crystal & case & functional & remark & ionization energy [eV] \\
\hline
BSe (boron monoselenide) & nanosheet & LDA & - & 5.8 \\
CdBr2 (cadmium(II) bromide) & nanosheet, bilayer, parallel stacking, Br above subsurface Br & PBEsol+D3 & - & 7.3 \\
At2 Pb1 & nanosheet, bilayer, parallel stacking, At above subsurface At & rev-vdW-DF2 & - & 6.0 \\
Sc2Se3 (scandium(III) selenide) & nanosheet, two monolayers in the same orientation, selenium above scandium & WC & - & 6.3 \\
Ca1 Cl1 S1 Tl1 & nanosheet, two monolayers in the same orientation, thallium above sulfur & r²SCAN+rVV10 & doubtful & 7.2 \\
SrH2S2 & sheet, two layers, turned 180°, H over H & PBEsol+D3(BJ) & - & 5.2 \\
SiS2 (silicon disulfide) & nanosheet, bilayer, 180° twist, S above subsurface S & HSE06+D3 & - & 7.0 \\
GeP (germanium phosphide) & nanosheet, two monolayers in the same orientation, phosphorus above germanium & LDA & - & 5.2 \\